- β-Si3N4 in P63/m, C on Si's site, charge -2, C relaxed off the site: HSE carbon–nitrogen separation for the 4th closest N in the combined coordination environment of C and its unrelaxed site 2.82 angstrom, k_stretch(C–N) for the 4th closest N to C among those adjacent to it or to its initial site 0.0 eV/Å²